Computed values

| Crystal | System | Theory | Distance from the Pt atom to its nearest neighbour, Se (charge 0) [Å] |
|---|---|---|---|
| 2H-WSe2 | platinum interstitial (Pt(i)) | DD-RSH-CAM | 2.31 |